Calculated properties

Measurements on unstrained SiO2 (quartz, P3121) find a band gap of 9.0 eV (approximate). At the HSE06@PBE level, SiO₂ in I4̄ (under biaxial strain of +1.5% in the (110) plane, other dimensions fixed) shows a calculated E_gap of 7.3 eV.

According to HSE06 hybrid DFT, GaGe₂SbSe₅ in P3m1 has a calculated E_gap of 0.4 eV.

According to rSCAN, VTaGe4 in Pmc21 (+2% uniaxial strain along [001]) has a calculated E_gap of 0.0 eV.

According to DFT (PBE), Mg₇Nb in Fm3̄m has a calculated E_gap of 0.0 eV.